Simulation summary

HSE06 ΔSCF on r²SCAN+rVV10 geometries run on clean monoclinic HfO2(-111) surface, surface Hf atom (bonded to 6 O, and to Cl of the adsorbate; 0.9 Å below the adsorbate-free surface's top heavy atom) beside the adsorbed product of the step MoO2Cl2 → MoO2Cl* + Cl*, 0.76 nm⁻² coverage (remark: its lab check passed, but had no case like this; its calibration, in a metal, may not carry over; the product may have lower forms; less sure for a transition metal in a compound) finished: Hf 4f7/2 core-level binding energy (CLBE, from the surface's pre-adsorption vacuum level, aligned to one measured peak) = 22.06 eV
r²SCAN ΔSCF on r²SCAN+rVV10 geometries run on (101)-oriented α-cristobalite SiO2 with a single-silanol surface concentration of 4.9 × 10¹⁴ cm⁻², Hf atom (in C6H18HfN3OZn; bonded to O and 3 N) of the adsorbed product of the step Zn-O-H* + Hf(NMe2)4 → Zn-O-Hf(NMe2)3* + HNMe2 (earlier: ZnMe2 binds at O-H and loses Me as CH4, then H2O replaces the grafted group's Me with OH, releasing CH4), 0.61 nm⁻² coverage (remark: its lab check passed, but had no case like this; its calibration, in a metal, may not carry over; the product may have lower forms; less sure for a transition metal in a compound) finished: Hf 4f7/2 core-level binding energy (CLBE, from the surface's pre-adsorption vacuum level, aligned to one measured peak) = 21.05 eV